Calculated properties

MnCoSn2O6 (space group #146), (0001) in-plane biaxial strain of +1.5% by DFT-PBE (remark: not the ground state) => unit-cell parameter a 5.470 Å, lattice constant c 14.02 Å, theoretical density 6.133 g/cm3, mean nearest-neighbor separation 2.094 Å, shortest O–X distance (X in the first shell) 2.091 Å, maximum first-shell bond length around oxygen 2.367 Å
ScInAl2N4 (space group P3m1) by DFT (LDA) => electron band mass 0.28 m_e
HfTiI8 (space group #5) by PBE+D3(BJ) => mh* (harmonic average over directions) 0.612 m_e
InS (space group P-6m2) by PBE+D3(BJ) => elastic stiffness constant C33 34.16 GPa, elastic stiffness constant C44 11.09 GPa
TmCr5In (space group #194) by DFT-PBE => unit-cell parameter a 5.030 Å, lattice constant c 19.96 Å
MoSTe (space group #8) by GW (G₀W₀@PBEsol) => theoretical minimum direct band gap 1.247 eV
InGaScAlO6 (space group Cm), +3% uniaxial strain along [010] by DFT-PBEsol => maximum first-shell bond length around oxygen 2.107 Å, ⟨ε⊥⟩ -0.685 %
ScSbSe2Te, two-dimensional (2D) nanosheet by MACE-MPA-0 (machine-learned potential) (remark: without LO-TO splitting) => maximum zone-center phonon frequency (no LO-TO splitting) 271 cm⁻¹
wurtzite GaSb by PET-OMat-S (machine-learned potential) => polycrystalline shear modulus in the Voigt-Reuss-Hill approximation 27.36 GPa, isotropic Young's modulus in the Voigt–Reuss–Hill (VRH) scheme 67.85 GPa, elastic stiffness constant C11 82.72 GPa, elastic stiffness constant C12 28.69 GPa, elastic stiffness constant C13 18.88 GPa, elastic stiffness constant C33 92.87 GPa; vs observed: GaSb (F-43m): shear modulus = 34 GPa (polycrystal, 298 K), Young's modulus = 85 GPa (polycrystal, 298 K)
HfZrSiGeTe8, two-dimensional (2D) nanosheet, uniaxial strain εxx = +2%, x ∥ shortest lattice vector by DFT-r2SCAN (remark: doubtful) => valence band maximum below the vacuum level 5.1 eV
In3BP4 (space group #215) by PBEsol+D3(BJ) => electron band mass 0.27 m_e
BaCo2AsPO8 (space group #146), (0001) in-plane biaxial strain of -3% by DFT-PBE => largest local spin magnetic moment μ_spin 2.574 Bohr magnetons, energy relative to the unstrained structure 12.85 meV per atom, average in-plane stress (σxx + σyy)/2 (tensile > 0) -5.266 GPa
CsCl-type AgZn by WC => near-Fermi-level density of states (DOS, window half-width ≈ 0.2 eV) 0.236 states/eV per atom, mean Fermi velocity ⟨vF⟩ 15.13 10⁵ m/s
Zr2MoN3 (space group #164) by PET-OMAD-S (machine-learned potential) => lowest optical phonon frequency at Γ (imaginary shown as negative) 144.1 cm⁻¹
WMoN2 (space group #164), strained +1.5% in shear between [0001] and [1-100] by MACE-MPA-0 (machine-learned potential) => energy relative to the unstrained structure 1.489 meV per atom, shear stress component 3.195 GPa
Hf3Nb3Si2 (space group #155) by MACE-MPA-0 (machine-learned potential) => formation energy from the elements -0.4 eV per atom